Computed values

In$_2$GaAlP$_4$ (space group Cm, no. 8) by r2SCAN → formation energy from the elements -0.5 eV/atom